Simulation summary

At the TM level, AlYO3 (R-3, No. 148) shows a m_e* of 0.69 mₑ.
According to r2SCAN meta-GGA, Cs2SI2Cl2Br2 (Fmmm, No. 69) (remark: doubtful) has a m_e* of 0.23 mₑ.
At the mBEEF level, ScRbC2S4O2 (P-1, No. 2) (remark: doubtful) shows a m_e* of 1.12 mₑ.
According to DFT-LDA, Al3NP2 (P-4m2, No. 115) has a m_e* of 0.18 mₑ.
At the AM05 level, Ba2P2O7 (C2/m, No. 12) shows a m_e* of 0.49 mₑ.
At the r2SCAN-L level, CsKNa2Te2 (P-3m1) shows a m_e* of 0.25 mₑ.
At the v2-sregTM level, ordered PbS0.25Se0.25Te0.5 (R-3m, No. 166) shows a m_e* of 0.15 mₑ.
According to r2SCAN meta-GGA, KNO3 (R3m, No. 160) has a m_e* of 2.73 mₑ.